{"compound": "MnO₆Sr₂Te", "space_group": "Fm-3m, No. 225", "method": "MACE-MPA-0 (machine-learned potential)", "remark": "not the ground state", "volume [Å³ per atom]": 13.7}